crystal; space group; case; theory; net spin moment [Bohr magnetons per atom]
Fe2CoAu; Pmmm; (110) surface, 8.7 Å film; DFT-PBE; 1.83